First-principles data

We ran DFT-PBEsol on RbMgCrI6 (space group P312) and found that its hole mass (harmonic mean over directions) is 2.885 m_e and its largest spin moment on one atom is 2.961 μB.
We ran MACE-MPA-0 (machine-learned potential) on CdNi₂ intermetallic (space group No. 62) and found that its energy of formation is 0.13 eV/atom.
When Al2Se3 (space group Pna21) is calculated with DFT-r2SCAN (remark: doubtful), the mean electron mass is 0.17 m_e.
We ran PET-MAD-S 1.6+D3(BJ) (machine-learned potential) on BeNaKGeI₆ (space group No. 146) and found that its shear modulus (Hill average) is 3.31 GPa, its Young's modulus (Hill average) is 9.11 GPa, its elastic constant C11 is 18.97 GPa, its elastic constant C12 is 11.28 GPa, its elastic constant C13 is 9.64 GPa and its elastic constant C33 is 13.72 GPa.